Computed values

We ran r2SCAN on B on Si's site next to interstitial Cu in α-quartz SiO2 (P3221) (in its lowest form at each charge) (remark: the supercell may bias an open shell's anisotropy; not checked against measurements) and found that its lowest principal value of the force dipole tensor at defect charge q = +1, Fermi level at the top of the valence band (positive when it dilates the crystal) is -5.9 eV, its middle of the three eigenvalues of the elastic dipole P, charge state q = +1, Fermi level pinned at the VBM, P > 0 for expansion is -2.4 eV and its largest elastic dipole eigenvalue at charge +1, Fermi energy at the valence-band maximum (positive if the lattice expands) is 1.6 eV.
When ferroelectric Pca21-phase Hf₀.₂₅Zr₀.₇₅O₂ with uncompensated V_O (1.56% of O sites) (stress-free, one quasi-random Zr24Hf8O63 cell, uniform polarization reversal with the polar and spacer layers swapping roles) is calculated with PBEsol (remark: not checked against measurements), the activation barrier for ferroelectric switching is 49.8 meV per formula unit, the energy of the switched state referenced to the as-built state, dopants staying on the same sites is 7.6 meV per formula unit and the spontaneous polarization Ps (half the switched charge along c) is 55.1 μC cm⁻².
When the gas-phase reaction MoCl5 + Si(OH)2(OSiH3)2 → Mo(OSi(OH)(OSiH3)2)Cl4 + HCl (second reactant: a molecular model of a geminal silanol; surface modeled: silica) is calculated with PBE0-D3(BJ)//ωB97X-D3(BJ) (remark: not checked against measurements), the H(products) − H(reactants) at 298 K is -44.2 kJ mol⁻¹.
When the conversion of H₃PO₄ and SiH₃(NHSiH₃) to SiH₃(NH₂) and P(O)(OH)₂(OSiH₃) in an aqueous medium (undissociated molecules at 1 mol/L in pure water, no explicit solvent) is calculated with ωB97M-V/C-PCM//B3LYP-D4 (remark: checked against only a few measurements), the ΔG_rxn at 25 °C is -30.6 kJ mol⁻¹.
When an In atom (bonded to 5 O; to 6 O without the defect; 2.33 Å from the defect) at an O vacancy (charge 0; the missing O was bonded to 3 In and 1 Ga; nearest metals In at 1.4 Å, Ga at 2.1 Å, In at 2.3 Å, In at 2.6 Å and Zn at 3.3 Å) in amorphous In-Ga-Zn oxide (In:Ga:Zn = 3:2:1) is calculated with r2SCAN (remark: not checked against measurements; a learned potential made the glass; it may ionize in a larger cell; with the core hole its sign may differ), the initial-state contribution to the In 1s binding energy shift from the average over In atoms in the defect-free film is -0.32 eV and the initial-state indium 1s core-electron binding energy minus that of the same atom without the defect is 0.29 eV.
When ZrO₂ in the tetragonal P42/nmc phase with 3.12% anion-site N substitution and compensating vacancies on 1.56% of the O sites (clamped to the polar phase's (001) plane at +2% biaxial strain, in its own lowest orientation, Zr32O61N2 cell) is calculated with LDA (remark: not checked against measurements; the tetragonal cell is distorted, and is tetragonal only on average), the mean electronic dielectric constant is 5.33.
When Ca/Si co-substituted wurtzite AlN with cation-site fractions of 8.33% Ca and 8.33% Si ((0001) film at -1% biaxial strain, one quasi-random Al40Ca4Si4N48 cell, single domain) is calculated with LDA (remark: not checked against measurements), the 33 component of the piezoelectric stress tensor e is 1.47 C m⁻², the 31 component of the piezoelectric stress tensor e is -0.63 C m⁻², the 15 component of the piezoelectric stress tensor e is -0.50 C m⁻² and the effective piezoelectric stress coefficient e31,f of a clamped film is -1.13 C m⁻².
When the 180° domain wall on the (112̄0) plane in wurtzite Al₀.₈₇₅B₀.₁₂₅N (the armchair inversion boundary, one random arrangement of 240 sites) is calculated with HSE06 on r2SCAN+rVV10 geometries (remark: not checked against measurements), the EDW is 304 mJ/m² and the average domain wall migration barrier per unit area for a one-step advance of a flat wall is 271 mJ/m².